Q: What does HSE12 give for a (010) surface slab of Pd2Nb (roughly 10 Å in thickness, outermost Pd sites occupied by Ag)?
A: The density of states within about 0.2 eV of the Fermi level is 0.426 states/eV per atom.

Q: What does DFT-HSE06 give for the RhCr8 (101) surface (space group I4/mmm) (5.4-Å-thick slab)?
A: The density of states within about 0.2 eV of the Fermi level is 0.618 states/eV per atom.

Task: estimate the DFT-r2SCAN result for AlAu (space group I4/mcm).
Answer: density of states within about 0.2 eV of the Fermi level 0.296 states/eV per atom

Q: What does HISS give for the (10-10) surface of CaAg2Ga (space group R-3m) (7.8 Å film)?
A: The density of states within about 0.2 eV of the Fermi level is 0.445 states/eV per atom.

Task: estimate the DFT-PBEsol result for Al5Ni4Ru (space group C2/m).
Answer: density of states within about 0.2 eV of the Fermi level 0.490 states/eV per atom

Q: What does DFT-r2SCAN give for a (100) surface slab of InNi2Sc2 (ca. 7 Å thick, in the ordered crystal's own setting, outermost Ni sites occupied by Cu)?
A: The density of states within about 0.2 eV of the Fermi level is 0.708 states/eV per atom.

Task: estimate the r2SCAN+rVV10 result for the Sc4AsSe4 (110) surface (space group I4/m) (18.0-Å-thick slab).
Answer: density of states within about 0.2 eV of the Fermi level 0.355 states/eV per atom

Task: estimate the DFT-r2SCAN result for a (101) surface slab of Zn3Au2Ni (ca. 9 Å thick, in the ordered crystal's own setting, outermost Au sites occupied by Pt) (remark: doubtful).
Answer: density of states within about 0.2 eV of the Fermi level 0.327 states/eV per atom

Task: estimate the DFT-PBEsol result for the (010) surface of TiTa5 (space group P21/m) (9.2 Å film).
Answer: density of states within about 0.2 eV of the Fermi level 1.455 states/eV per atom

Task: estimate the DFT-HSE06 result for AgAu2 (space group I4/mmm).
Answer: density of states within about 0.2 eV of the Fermi level 0.196 states/eV per atom and mean Fermi velocity 14.33 10⁵ m/s

Q: What does r2SCAN+rVV10 give for the Ni2SrGe2 (101) surface (space group I4/mmm) (11.5-Å-thick slab)?
A: The density of states within about 0.2 eV of the Fermi level is 0.630 states/eV per atom.

Task: estimate the DFT-PBEsol result for a (100) surface slab of YLaMg (roughly 8 Å in thickness, outermost Mg sites occupied by In).
Answer: density of states within about 0.2 eV of the Fermi level 1.790 states/eV per atom